DFT results

According to r2SCAN, intermetallic ScIrAu2 in P4/mmm has a nearest neighbours (Au–Au) of 2.81 Å and a nearest neighbours (Sc–Ir) of 2.81 Å.
According to r2SCAN+rVV10, intermetallic Rb2BaMgBi2 in Pmc21 has a volume of 39 Å³ per atom.
According to r2SCAN, intermetallic La4AgAu3 in Pm has a permittivity at 633 nm (ε1) of -7.9 and a permittivity at 633 nm (ε2) of 14.
At the r2SCAN level, the barium magnesium silicide BaMgSi in P4/nmm shows a formation energy of -0.5 eV per atom.